Within r2SCAN meta-GGA, substitutional carbon (C_O) near the interface in an amorphous Al2O3-on-InGaZn4O7 stack, both layers amorphous (a-Al2O3 side of interface 1, d = 0.3 Å) (remark: one site in one model; one charge is only metastable; the same calculation in HSE06 missed its lab check) is found to have a (0/-1) charge transition level above the a-InGaZn4O7 VBM of 1.91 eV.